IGZO (space group R3m, no. 160), cleavage fracture on (0001) planes, cation-ordered R3m, 1.96 Å plane separation at the cut, O outermost on one face and Ga with O on the other / r2SCAN+rVV10 on r2SCAN geometries (remark: not checked against measurements; a lower structure may be missing; may depend on the slab's thickness) / Griffith work of fracture after relaxation in a 1×1 in-plane cell (both fracture surfaces together) 3.80 J/m^2
sodium chloride (space group Fm-3m, no. 225), cleavage fracture on (210) planes, stepped cleavage surface, 5.60 Å × 12.52 Å surface cell / HSE06 on r2SCAN geometries (remark: not checked against measurements) / relaxed work of separation W_sep for the lowest-energy structure found with r2SCAN (both surfaces combined) 0.451 J/m^2
bismuth (space group R-3m, no. 166), cleavage fracture on (10-11) planes, A7 structure, stepped cleavage in a 9.06 × 9.80 Å cell, γ = 62° / r²SCAN (remark: not checked against measurements; may depend on the slab's thickness) / relaxed work of separation W_sep for the lowest-energy structure found with r2SCAN (both surfaces combined) 0.895 J/m^2
strontium fluoride (space group Fm-3m, no. 225), cleavage fracture on (211) planes, CaF2-type, interlayer spacing of 1.18 Å at the cleavage plane, mixed Sr–F termination on both faces / HSE06 on r2SCAN geometries (remark: not checked against measurements; the clean faces are a reconstruction, which may need heat to form) / Griffith work of fracture after relaxation in a 1×1 in-plane cell (both fracture surfaces together) 1.12 J/m^2
CuZn (space group Pm-3m), cleavage on the (111) plane, with a stepped cut in a cell of 4.13 × 7.15 Å / RPBE on rescaled r2SCAN geometries (remark: not checked against measurements; may depend on the slab's thickness) / relaxed work of separation W_sep for the lowest-energy structure found with r2SCAN (both surfaces combined) 2.13 J/m^2
AuCu (space group P4/mmm, no. 123), cleavage fracture on (100) planes, tetragonal L1_0, initial layer spacing d = 2.01 Å across the cleavage plane, two mixed Cu/Au-terminated surfaces / PBEsol on rescaled r2SCAN geometries (remark: not checked against measurements) / Griffith work of fracture after relaxation in a 1×1 in-plane cell (both fracture surfaces together) 2.85 J/m^2 / sum of the unrelaxed surface energies of the two cleavage faces (γ1 + γ2) 2.88 J/m^2 / peak cohesive stress in unrelaxed cleavage, approximated by the stress at r2SCAN's peak-stress opening 20.9 GPa
tantalum nitride (space group P-6m2, no. 187), cleavage fracture on (01-12) planes, WC-type structure, cut between atomic planes 0.42 Å apart, with N outermost on one side and Ta on the other, reconstructed in a cell of 2.94 × 11.69 Å / PBEsol on rescaled r2SCAN geometries (remark: not checked against measurements) / relaxed work of separation W_sep for the lowest-energy structure found with r2SCAN (both surfaces combined) 6.72 J/m^2
rhodium (space group Fm-3m, no. 225), (111) cleavage with Ir replacing Rh atoms at the fracture plane, Γ_Ir = 4.0 nm⁻² (1 per 4 primitive 2D cells), cell charge q = 0, cleaved between atomic planes spaced by 2.19 Å / PBEsol on rescaled r2SCAN geometries (remark: not checked against measurements) / relaxed work of separation W_sep (both surfaces combined) 4.98 J/m^2
Ru (space group P63/mmc), cleavage through a sheet of Cd on Ru sites in the (0001) plane, 3.95 Cd per nm² or 1 per 4 primitive cells of the plane, neutral cell, cut between atomic planes 2.13 Å apart / r2SCAN+rVV10 on r2SCAN geometries (remark: not checked against measurements; r2SCAN probably overstates the clean faces' magnetism) / relaxed work of separation W_sep (both surfaces combined) 5.04 J/m^2
lithium niobate (space group R3c, no. 161), cleavage fracture on (10-11) planes, LiNbO3-type structure, stepped cut in a 5.50 Å × 9.11 Å surface cell, in-plane angle 94° / r²SCAN (remark: not checked against measurements; may depend on the slab's thickness; the slab may have begun to change phase, so it may depend on the thickness) / relaxed work of separation W_sep for the lowest-energy structure found with r2SCAN (both surfaces combined) 2.18 J/m^2
Al3Pd2 (space group P-3m1, no. 164), cleavage fracture on (11-20) planes, D5₁₃, cleaved between planes 2.11 Å apart, Pd and Al outermost on both faces / r2SCAN+rVV10 on r2SCAN geometries (remark: not checked against measurements) / Griffith work of fracture after relaxation in a 1×1 in-plane cell (both fracture surfaces together) 3.43 J/m^2 / sum of the unrelaxed surface energies of the two cleavage faces (γ1 + γ2) 3.52 J/m^2 / peak cohesive stress in unrelaxed cleavage, approximated by the stress at r2SCAN's peak-stress opening 21.5 GPa
TiO2 (space group P42/mnm), cleavage on the (001) plane, rutile-type structure, with a stepped cut in a cell of 4.60 × 9.19 Å / r2SCAN+rVV10 on r2SCAN geometries (remark: not checked against measurements; may depend on the slab's thickness) / relaxed work of separation W_sep for the lowest-energy structure found with r2SCAN (both surfaces combined) 3.45 J/m^2
copper (space group Fm-3m, no. 225), (100) cleavage with Cr replacing Cu atoms at the fracture plane, Γ_Cr = 3.92 nm⁻² (1 per 4 primitive 2D cells), cell charge q = 0, cleaved between atomic planes spaced by 1.79 Å / r2SCAN+rVV10 on r2SCAN geometries (remark: not checked against measurements) / relaxed work of separation W_sep (both surfaces combined) 3.97 J/m^2
molybdenum (space group Im-3m, no. 229), (100) cleavage with Fe replacing Mo atoms at the fracture plane, Γ_Fe = 2.52 nm⁻² (1 per 4 primitive 2D cells), cell charge q = 0, cleaved between atomic planes spaced by 1.58 Å / RPBE on rescaled r2SCAN geometries (remark: not checked against measurements; may be of another magnetic state; not fully relaxed) / relaxed work of separation W_sep (both surfaces combined) 5.59 J/m^2
Ir (space group Fm-3m), cleavage through a sheet of Li on Ir sites in the (111) plane, 3.91 Li per nm² or 1 per 4 primitive cells of the plane, neutral cell, cut between atomic planes 2.22 Å apart / PBEsol on rescaled r2SCAN geometries (remark: not checked against measurements) / relaxed work of separation W_sep (both surfaces combined) 5.28 J/m^2
barium titanate (space group P4mm, no. 99), cleavage fracture on (101) planes, perovskite-type, tetragonal, separated at a 0.05 Å plane spacing with O outermost on both halves / r2SCAN+rVV10 on r2SCAN geometries (remark: not checked against measurements; in r2SCAN the structure is unstable, or nearly so, even before it's strained; may depend on the slab's thickness) / Griffith work of fracture after relaxation in a 1×1 in-plane cell (both fracture surfaces together) 3.03 J/m^2 / sum of the unrelaxed surface energies of the two cleavage faces (γ1 + γ2) 4.55 J/m^2